| formula | symmetry | case | method | mean atomic volume [Å³/atom] |
|---|---|---|---|---|
| FePdCo2 | P4/mmm | - | PET-OMat-S (machine-learned potential) | 12.3 |
| ZrNi6Si6 | P6/mmm | +1.5% uniaxial strain along [0001] | PET-OMat-S (machine-learned potential) | 12.4 |
| AlCo | R-3m | ε_biax = +0.5% in the (0001) plane | PET-OMat-S (machine-learned potential) | 12.9 |
| ordered In0.75Ga0.25Se | P3m1 | - | PBE+D3(BJ) | 28.2 |
| Zn2STe | R3m | - | PET-OMat-S (machine-learned potential) | 24.8 |
| Cu2ZnCa3O6 | P2/m | - | LDA | 11.3 |
| Bi5SbSe6 | P3m1 | - | PBE+D3(BJ) | 28.8 |
| ordered Ba0.2Sr0.8MnO3 | R-3m | - | PBE+U | 11.9 |
| Cu3Co | R-3m | - | AM05 | 11.1 |
| rock-salt CoH | - | - | PET-OMat-S (machine-learned potential) | 6.3 |
| BiSbAs2O10 | P-1 | ε_biax = -1% in the (100) plane | WC | 14.1 |
| GdNaK2Cl6 | Fm-3m | - | PBE+U | 31.4 |
| ScBi2MnO6 | R3 | - | GGA-PBE | 13.4 |
| Ruddlesden-Popper HfSr2O4 | - | ε_biax = -1.6% in the (100) plane | MACE-MPA-0 (machine-learned potential) | 15.2 |
| ordered Hg0.25Zn0.75S0.75Te0.25 | Cm | -1.5% axial strain in the [001] direction | Stillinger-Weber (force field) | 23.0 |
| GaAl2BN4 | Cm | - | PET-OMat-S (machine-learned potential) | 9.7 |